DFT results

r2SCAN gives the Pd-Li compound Pd3Li (space group Pm-3m) a DOS near E_F (about ±0.2 eV) of 0.952 states/eV per atom and a Fermi velocity averaged over the Fermi surface of 3.219 10⁵ m/s.
PBEsol gives the Pt-Ag-Cu compound PtAg3Cu4 (space group R3m) a DOS near E_F (about ±0.2 eV) of 0.303 states/eV per atom.